DFT results

| compound | symmetry | theory | calculated widest gap near the Fermi level [eV] | calculated gap between filled and empty levels [eV] |
|---|---|---|---|---|
| Nb1 O5 V1 | #62 | SCAN+rVV10 | 2.313 | 2.313 |